First-principles data

r²SCAN run on Tm2Mn2Co15 [R-3m], (10-11) surface finished: molecular N2 adsorption energy (DFT, r2SCAN) = -0.84 eV
r2SCAN+rVV10 run on θ-Al2O3 [C2/m] finished: bulk modulus = 207 GPa [measured: Al2O3 (phase not stated): bulk modulus 254 GPa (298 K, adiabatic)]
r2SCANh run on Sc18Mo2SeO36 [P-3, trigonal] finished: mean atomic volume = 11.1 Å^3/atom
the study of doping limits (r2SCAN, against HSE06's band edges) run on zircon-type yttrium orthovanadate finished: n-type dopability limit below the conduction-band minimum (CBM) = -0.96 eV, p-type pinning level E_pin − E_VBM = 0.93 eV
GGA-PBEsol run on TiV2C2 [Immm, orthorhombic] finished: computed bandgap = 0.00 eV
r2SCAN+U run on Ca6Co3RhO12 [R-3, rhombohedral] finished: mass density = 4.64 g/cm3, ΔE vs. competing phases = 27 meV/atom
r2SCAN+rVV10 run on MnGeI4 [C2/m, monoclinic] finished: mass density = 5.09 g/cm3, ΔE vs. competing phases = 1 meV/atom, cohesive energy E_c = 2.78 eV per atom
HSE run on Gd3TaO7 [Cmcm, orthorhombic] finished: computed minimum direct band gap = 4.90 eV, computed energy gap including spin-orbit interaction = 4.80 eV
r²SCAN run on kappa-phase Zr9Mo4Fe (remark: the magnetic order is undecided) finished: maximum local magnetic moment = 1.31 μB, magnetization = 0.05 T, absolute DOS spin polarization at E_F = 6 %, min(E_non-FM) − E_FM = 2 meV per magnetic atom
r²SCAN run on Ti2Si [I4/mcm, tetragonal], isolated Mo impurity finished: molybdenum heat of solution = 0.20 eV, Mo solution enthalpy at saturation = 0.44 eV, ΔV per Mo atom = -2.6 Å³
r2SCAN+rVV10 run on Ca6Cd2O [C2/m, monoclinic] (remark: the magnetic order is undecided) finished: maximum local magnetic moment = 0.02 μB, magnetization = 0.04 T, absolute DOS spin polarization at E_F = 2 %
r²SCAN run on BaLa2O2 [P-3m1, trigonal] finished: total magnetic moment per atom = 0.00 μ_B/atom